DFT results

According to r2SCAN+rVV10 and r2SCAN, CdSe (P42/mnm) has a Fröhlich polaron constant α of conduction electrons of 0.432, a binding energy of the electron polaron of 11 meV, a polaron mass for electrons of 0.12 m0, an αh of 1.19, a binding energy of the hole polaron of 30 meV and an average longitudinal optical (LO) phonon energy of 25 meV.

At the r²SCAN level, V2ZrSrO8 (C2/m) shows a Fröhlich polaron constant α of conduction electrons of 4.10, a binding energy of the electron polaron of 231 meV, a polaron mass for electrons of 4.0 m0, an αh of 5.75 and an average longitudinal optical (LO) phonon energy of 53 meV.

According to r²SCAN, Na2PtH4 (I4/mmm) has a Fröhlich polaron constant α of conduction electrons of 2.41, a binding energy of the electron polaron of 81 meV, a polaron mass for electrons of 0.91 m0, an αh of 6.28 and an average longitudinal optical (LO) phonon energy of 32 meV.

At the r²SCAN level, Ca4Ta6O19 (I23) shows a Fröhlich polaron constant α of conduction electrons of 2.55, a binding energy of the electron polaron of 187 meV, a polaron mass for electrons of 1.1 m0, an αh of 4.33, a binding energy of the hole polaron of 326 meV and a m_pol (holes) of 5.5 m0.